Calculated properties

When tantalum niobium antimonide (Ta2NbSb) [Ama2] is calculated with MACE-MPA-0 (machine-learned potential), the K0 is 241 GPa.
When titanium niobium vanadium germanide (Ti2NbVGe8) [C222] is calculated with SevenNet-l3i5 (machine-learned potential), the K0 is 115 GPa.
When CdAl2HfO6 [P-3m1] is calculated with MACE-MPA-0 (machine-learned potential), the K0 is 163 GPa.
We ran PBEsol on Li3Al2GaO6 [C2/m] and found that its K0 is 144 GPa.
When As1 In6 P4 Sb1 [C222] is calculated with PBEsol, the K0 is 59 GPa.
When Bi3 Sb1 Se1 Te5 [Cm] is calculated with PET-OMAD-S (machine-learned potential), the K0 is 30 GPa.
When ScBi2FeO6 [R3] is calculated with CHGNet 0.3.0 (machine-learned potential) (remark: not the ground state), the K0 is 85 GPa.
When tungsten molybdenum silicide (W2MoSi6) [C222] is calculated with MACE-MPA-0 (machine-learned potential), the K0 is 303 GPa.
We ran PBEsol on the Mo-Pb compound MoPb2 [P6_422] and found that its K0 is 106 GPa.
We ran PET-MAD-S 1.6 (machine-learned potential) on Bi2 Sb2 Se3 Te3 [Cm] and found that its K0 is 25 GPa.
We ran PBE on Ge2 Pb1 Si1 [Cm] (remark: doubtful: differences from other cells or methods may come from unequal k-meshes, smearings or other settings) and found that its K0 is 49 GPa.
When Al1 B4 Si1 Ta6 [C2/m] is calculated with PET-MAD-S 1.6 (machine-learned potential), the K0 is 188 GPa.
We ran SevenNet-l3i5 (machine-learned potential) on C5 Ge1 Si4 Sn2 [Cm] and found that its K0 is 136 GPa.
Measurements on HfN (Fm-3m) find a bulk modulus of 306 GPa (rock salt). When rocksalt hafnium(III) nitride [Fm-3m] is calculated with SevenNet-l3i5 (machine-learned potential), the K0 is 260 GPa.
When sodium tantalum niobium oxide (Na2TaNbO6) [Fm-3m] is calculated with MACE-MPA-0+D3(BJ) (machine-learned potential), the K0 is 188 GPa.
When N2 Na3 O6 P1 [Imm2] is calculated with SevenNet-0 (machine-learned potential), the K0 is 20 GPa.
When S1 Se1 Si1 [I2_12_12_1] is calculated with PBEsol+D3 (remark: doubtful: it relaxed to a cell whose proportions differ from the given one's by over 8%), the K0 is 31 GPa.
We ran MEAM (force field) on the Mn-Fe compound MnFe2 [P-3m1] and found that its K0 is 147 GPa.
We ran MACE-MPA-0 (machine-learned potential) on Al1 As3 Ga2 In2 Sb2 [Cm] and found that its K0 is 51 GPa.
We ran PET-OMat-S (machine-learned potential) on potassium palladium arsenide (K2PdAs2) [Cmcm] and found that its K0 is 18 GPa.
When magnesium cadmium zinc oxide (MgCdZnO3) [P3m1] is calculated with PBE, the K0 is 108 GPa.
When the Ni-Mn-Fe compound Ni2MnFe [P4/mmm] is calculated with PBE, the K0 is 155 GPa.
When YSc2Sb3 [Immm] is calculated with MACE-MPA-0 (machine-learned potential), the K0 is 63 GPa.
We ran PET-OMat-S+D3(BJ) (machine-learned potential) on indium gallium aluminum sulfide (In2GaAlS6) [R3] and found that its K0 is 81 GPa.
We ran PBE on InAlO3 [R-3c] and found that its K0 is 138 GPa.
When Bi2ScSbS3Te3 [Cm] is calculated with optB88-vdW, the K0 is 31 GPa.
When I4 S3 Sb4 Se1 [Pm] is calculated with SevenNet-0+D3(BJ) (machine-learned potential), the K0 is 21 GPa.
We ran PBE on BaCa2F6 [Immm] and found that its K0 is 67 GPa.
We ran SevenNet-l3i5 (machine-learned potential) on the La-Ni-Pt compound LaNi2Pt3 [Cmmm] and found that its K0 is 151 GPa.
Measurements on ZnO (wurtzite, P63mc) find a bulk modulus of 142.56 GPa (single crystal, 298 K, adiabatic, Hill average, ultrasonic pulse). When ZnO (zinc monoxide) [F-43m] is calculated with PET-MAD-S 1.6 (machine-learned potential), the K0 is 147 GPa.
We ran PET-MAD-S 1.6 (machine-learned potential) on Ge4STe3 [Cm] and found that its K0 is 31 GPa.
We ran PBEsol on Ca4PSbO [I4mm] and found that its K0 is 55 GPa.